Calculated properties

| compound | space group | case | theory | remark | E_vac − EF [eV] | experiment |
|---|---|---|---|---|---|---|
| NbPdZr2 | P4/mmm | (110) slab, 4.7 Å film | HSE06 | - | 3.76 | - |
| GeLaORh | P4/nmm | (101) slab, 11.1 Å film | PBEsol | - | 2.74 | - |
| AgCaPdSi2 | - | (100) slab, about 10 Å thick, with Au for the outermost Ag | HSE06 | - | 4.22 | - |
| Ir4Ru | R-3m | (10-11) slab, 9.3 Å film | r²SCAN+SOC | - | 5.25 | - |
| AlGa2Sr | Pnma | (010) slab, 10.4 Å film | r2SCAN | - | 3.68 | - |
| Ca3Zn | Pnma | (100) slab, 7.9 Å film | HSE06 | - | 2.50 | - |
| BaPtZn | P6_3/mmc | (11-20) slab, 4.4 Å film | r2SCAN | doubtful | 2.49 | - |
| AgY4Zn | P4/mmm | (110) slab, 5.0 Å film | HSE06 | - | 2.97 | - |
| Fe5NiAl6 | Cmmm | (010) surface, 6.0 Å film | PBEsol+SOC | - | 4.78 | - |
| Cr2Rh3Zn | P4/mmm | (110) slab, 4.2 Å film | PBEsol | - | 4.71 | - |
| Ca6GaZn5 | Cmmm | (010) slab, 7.6 Å film | vdW-DF | - | 2.05 | - |
| BiMoTi4 | C2/m | (010) slab, 5.1 Å film | PBEsol | - | 3.55 | - |
| Al3AuRh2Zr3 | P-62m | (10-10) slab, 18.8 Å film | r²SCAN+SOC | - | 3.89 | - |
| GaNi2Ti | P4/mmm | (110) slab, 4.3 Å film | PBEsol | - | 4.38 | - |
| InAl3Sb4 | R3m | (11-20) surface, 6.6 Å film | PBEsol | doubtful | 4.87 | - |
| Fe2NiPd3 | C2/m | (100) slab, 3.9 Å film | r2SCAN | - | 4.23 | - |
| MgSc2B6 | P6/mmm | (10-10) surface, 9.3 Å film | mBEEF | - | 3.95 | - |
| CdTe | P4_2/mnm | (110) slab, 8.4 Å film | PBEsol | - | 4.78 | CdTe (F-43m): work function = 5.7 eV (p-type) |
| GaPt2SiY | P4/nmm | (100) slab, 8.3 Å film | r2SCAN | - | 4.32 | - |
| F3Ir | R-3c | (10-10) slab, 4.3 Å film | HSEsol | doubtful | 7.99 | - |
| AgAs2Sc | - | (101) slab, about 11 Å thick (on the ordered crystal's own axes), with Cd for the outermost Ag | vdW-DF-C09 | - | 3.03 | - |
| Y2MnGa3 | P63/mmc | (10-10) surface, 14.3 Å film | r²SCAN+rVV10 | - | 3.10 | - |
| MnP-type RhSb | - | (001) slab, 6.3 Å film | HSEsol | doubtful | 4.73 | - |
| Rh2YZn4 | P4_2/mnm | (100) slab, 7.4 Å film | BEEF-vdW | - | 4.18 | - |
| Ra2SrPtO6 | Fm-3m | (110) surface, 9.1 Å film | r2SCAN | - | 4.57 | - |
| BCoNSc | P4/nmm | (100) slab, 6.6 Å film | r2SCAN | - | 4.00 | - |
| PtTaTe5 | Cmcm | 2D sheet, 1 layer | LDA | doubtful | 4.95 | - |
| fluorite-type PtSn2 | Fm-3m | (110) surface, 9.1 Å film | PBEsol | doubtful | 4.47 | - |
| CrRh2 | - | (010) slab, about 14 Å thick ({10-10} on the underlying hexagonal axes) | HSE06 | - | 4.88 | - |
| Ag2SeTe2 | C2/m | (001) slab, 17.1 Å film | r2SCAN | - | 5.50 | - |
| Ge2Ti3 | P4/mbm | (100) slab, 10.1 Å film | WC | - | 3.55 | - |
| Mo3Nb2Ta | Cmmm | (010) slab, 6.9 Å film | r2SCAN | - | 4.75 | - |